DFT results

Compound; Symmetry; Case; Functional; Remark; Result; experiment
InAsO4; P21/c; -; DFT (LDA); doubtful: it includes the strain energy of another functional's geometry; formation energy from the elements -1.6 eV per atom; InAsO4 (phase not stated): formation enthalpy -233.8 kcal/mol (298 K)
MgCdZn4O6; P3, No. 143; +3% equibiaxial strain in (0001); DFT (r2SCAN); -; "E_strained − E_unstrained 12.50 meV atom⁻¹; ⟨σ∥⟩ (tension positive) 5.203 GPa"; -
In4Al2P5As; P3m1, No. 156; -; SevenNet-0+D3(BJ) (machine-learned potential); -; formation energy from the elements -0.3 eV per atom; -
Sn2PtSe6; P-3m1; on the lattice of Sn2PtS6; rev-vdW-DF2; -; compression modulus 78 GPa; -
ScGe2GaTe5; P3m1, No. 156; -; DFT (LDA); doubtful: it includes the strain energy of another functional's geometry; formation energy from the elements -0.4 eV per atom; -
YLuAl2O6; P-3m1, No. 164; -; MACE-MPA-0 (machine-learned potential); -; "G_Hill 84.76 GPa; E_Hill 218.4 GPa; C11 241.6 GPa; C12 115.8 GPa; C13 142.1 GPa; C33 273.9 GPa"; -
Zn2MgSi2O7; P-421m; -; hybrid DFT (HSE06); doubtful: it includes the strain energy of another functional's geometry; formation energy from the elements -2.3 eV per atom; -
RhPb2; Fm-3m, No. 225; -; DFT (PBEsol); -; "C44 20.35 GPa; isotropic Poisson ratio (VRH) 0.369; longitudinal acoustic velocity (polycrystalline average) 3.182 km s⁻¹; speed of sound (shear waves, polycrystal) 1.451 km s⁻¹; Debye temperature derived from elastic moduli 169.4 K"; -
BeHg3STe3; R3m, No. 160; -; DFT (PBEsol); -; cell volume per atom 29 A^3/atom; -
TiV2TaC4; P2/m, No. 10; -; DFT (r2SCAN); -; "crystal density 8.011 g cm⁻³; ⟨dNN⟩ 2.121 Å; cell length a 5.235 Å; cell length b 3.034 Å; lattice constant c 5.243 Å; conventional unit-cell parameter β 109.5 deg"; -
Y3Co4As4; Immm, No. 71; -; HISS; -; density of states within about 0.4 eV of the Fermi energy 0.267 states/eV per atom; -
C4H14F2CoN2O6; P21/c; -; PBEsol+SOC; -; "maximum local spin moment 2.635 μB; magnitude of the largest atomic orbital magnetic moment 0.221 μB"; -
copper germanium selenide; Fdd2, No. 43; under 4 GPa; DFT (PBEsol); -; density of states within about 0.4 eV of the Fermi energy 0.137 states/eV per atom; -
In4Al3Sb7; R3m, No. 160; -1.5% equibiaxial strain in (0001); MACE-MPA-0 (machine-learned potential); -; "E_strained − E_unstrained 4.269 meV atom⁻¹; ⟨σ∥⟩ (tension positive) -1.392 GPa"; -
Hg2GeSiAs4; Aem2; -; DFT (PBEsol); -; energy difference ΔE with respect to the I-4 ordered configuration 38.49 meV atom⁻¹; -
ScTi2Mn3; P4/mmm, No. 123; -; PBEsol+DMFT; -; "largest long-lived d-shell local moment in the paramagnetic state 1.032 μB; maximum instantaneous local moment of a d shell 2.187 μB; quasiparticle mass enhancement 1/Z 1.873"; -